First-principles data

Crystal  Symmetry  System  Theory  Nearest-neighbour Mn–Sb distance, charge state 0 [Å]  Magnitude of the Mn displacement from its lattice site for defect charge 0 [Å]  Nearest-neighbour Mn–Sb distance, charge state -1 [Å]  Magnitude of the Mn displacement from its lattice site for defect charge -1 [Å]
AlSb  F-43m  Mn on Al's site  HSE06  2.69  0.04  2.70  0.05